Calculated properties

1. SnPtS2Te2 (space group P3m1, no. 156), Ga-on-Sn substitution, 11.1% Ga-doped: rev-vdW-DF2 density of states N(E) averaged over approximately EF ± 0.4 eV 0.262 states/eV per atom
2. (110) Sr2CdPAs surface (space group Cmc21, no. 36), 12.6 Å thin film: HSE calculated minimum vertical band gap 1.132 eV
3. ordered Rb0.5K0.5MnF3 (space group I-42m, no. 121): GGA-PBEsol (remark: not the ground state) calculated energy band gap 1.24 eV
4. AuCoO2 (space group R-3m), (11-20) surface, 10.0 Å film: EV93 WF 4.30 eV
5. YNiGa2 (space group Cmcm, no. 63): r²SCAN formation enthalpy -0.70 eV/atom
6. (100) Sr2GdO4 surface (space group Pbam, no. 55), 15.3 Å thin film: r²SCAN WF 5.18 eV
7. (10-10) IrNi surface (space group R-3m, no. 166), 3.8 Å thin film: r²SCAN surface energy per unit area 2.64 J/m^2
8. YPtCuGa2 (space group P4/nmm, no. 129), Au-on-Pt substitution, substitution level 1/6: HSE (remark: doubtful: it includes the strain energy of another functional's geometry) substitutional energy 0.99 eV
9. BaSrAgSb (space group F-43m, no. 216), neutral Ag antisite on the Sr site, 32 atoms per supercell: HSE calculated energy separation between the highest filled and lowest empty states 0.000 eV
10. Sr2NH (space group R-3m, no. 166), neutral Cu interstitial, 28-atom cell, μi = μi(pure element): r²SCAN defect formation energy 2.78 eV
11. Fe5Pt4Ni (space group Pmmm): r²SCAN density of states N(E) averaged over approximately EF ± 0.4 eV 0.591 states/eV per atom, spin polarisation near the Fermi level -49.30 %, highest spin moment of any atom 3.173 μB
12. Nb2WSi6 (space group C222, no. 21): r²SCAN bulk modulus B 200 GPa
13. Fe6CoPt2Ni (space group P4mm, no. 99): SevenNet-l3i5 (machine-learned potential) volume per atom 12.6 A^3/atom
14. Ag4TeSeS6 (space group P1): PET-MAD-S 1.6 (machine-learned potential) aggregate shear-wave velocity VS 1.497 km/s, Debye temperature ΘD from the average sound velocity 174.8 K
15. (001) monoclinic CoGeO3 surface, 7.4 Å thin film: r2SCAN+rVV10 net magnetization 0.60 Bohr magnetons per atom
16. (100) CoCu3Al5 surface (space group I-4m2, no. 119), 4.0 Å thin film: GGA-PBEsol surface energy per unit area 1.14 J/m^2